First-principles data

r2SCAN molecular dynamics run on amorphous SiO2 with 1.4 free OH per nm², one impact of a neutral 25 eV Ne atom, incident along the normal, on a line that passes 0.34 Å from O 0.6 Å below the top and 1.46 Å from Si 1.2 Å below the top, slab at 0 K, at the moment of the greatest force on the projectile (remark: one trajectory, not a mean; a learned potential made the glass) finished: F_net on the projectile = 41.8 eV/Å, distance r from the incident particle to the nearest O atom = 1.34 angstrom, depth of the projectile relative to the highest host atom (positive below, negative above) = -0.41 angstrom
r2SCAN molecular dynamics run on GaN(0001), with three Cl for every four top Ga atoms, one impact of a neutral 15 eV Ar atom, incident along the normal, aimed at a point 0.1 Å from the highest atom, which is Cl, on a line that passes 0.13 Å from Cl 2.1 Å above the top and 0.40 Å from Ga at the top, slab at 0 K, at the moment of the greatest force on the projectile (remark: one trajectory, not a mean) finished: F_net on the projectile = 22.5 eV/Å, distance r from the incident particle to the nearest Cl atom = 1.78 angstrom, depth of the projectile relative to the highest host atom (positive below, negative above) = -3.63 angstrom
r2SCAN molecular dynamics run on p(2×2) buckled-dimer model of the bare Si₀.₅Ge₀.₅(100) surface, one impact of a neutral 50 eV Ar atom, incident along the normal, aimed at a point 0.1 Å from the highest atom, which is Ge, on a line that passes 0.09 Å from Ge at the top and 1.84 Å from Ge 1.7 Å below the top, slab at 0 K, at the moment of the greatest force on the projectile (remark: one trajectory, not a mean) finished: F_net on the projectile = 125.3 eV/Å, distance r from the incident particle to the nearest Ge atom = 1.31 angstrom, instantaneous projectile kinetic energy = 10.46 eV
r2SCAN molecular dynamics run on clean Si(100)-p(2×2) (buckled dimers) + 10.2 Cl/nm², one impact of a neutral 25 eV Xe atom, incident along the normal, aimed at a point 0.1 Å from the highest Si atom, on a line that passes 1.85 Å from Cl 1.0 Å above the top and 0.10 Å from Si at the top, slab at 0 K, at the moment of the greatest force on the projectile (remark: one trajectory, not a mean) finished: F_net on the projectile = 20.7 eV/Å, distance r from the incident particle to the nearest Si atom = 2.04 angstrom, depth of the projectile relative to the highest host atom (positive below, negative above) = -1.86 angstrom, instantaneous projectile kinetic energy = 9.01 eV
r2SCAN molecular dynamics run on a-Al₂O₃ with F (reconstructed), one impact of a neutral 50 eV Ar atom, incident along the normal, aimed at a point 0.1 Å from the highest Al atom, on a line that passes 0.84 Å from F 1.3 Å above the top and 0.10 Å from Al at the top, slab at 0 K, at the moment of the greatest force on the projectile (remark: one trajectory, not a mean; a learned potential made the glass) finished: F_net on the projectile = 38.5 eV/Å, distance r from the incident particle to the nearest Al atom = 1.54 angstrom, depth of the projectile relative to the highest host atom (positive below, negative above) = -1.26 angstrom, instantaneous projectile kinetic energy = 13.21 eV
r2SCAN molecular dynamics run on bare Mo(110), one impact of a neutral 50 eV Ar atom, incident along the normal, on a line that passes 1.56 Å from Mo at the top and 1.68 Å from Mo at the top, slab at 0 K, at the moment of the greatest force on the projectile (remark: one trajectory, not a mean) finished: F_net on the projectile = 74.9 eV/Å, distance r from the incident particle to the nearest Mo atom = 1.46 angstrom, depth of the projectile relative to the highest host atom (positive below, negative above) = 0.86 angstrom, instantaneous projectile kinetic energy = 2.17 eV
r2SCAN molecular dynamics run on hydroxylated monoclinic HfO2(-111), with 2.3 terminal OH, 2.3 bridging OH and 2.3 H2O per nm², one impact of a neutral 25 eV Ar atom, incident along the normal, aimed at a point 0.1 Å from the highest Hf atom, on a line that passes 1.78 Å from O 1.0 Å below the top and 0.10 Å from Hf 2.1 Å below the top, slab at 0 K, at the moment of the greatest force on the projectile (remark: one trajectory, not a mean) finished: F_net on the projectile = 71.9 eV/Å, distance r from the incident particle to the nearest Hf atom = 1.58 angstrom, depth of the projectile relative to the highest host atom (positive below, negative above) = 0.57 angstrom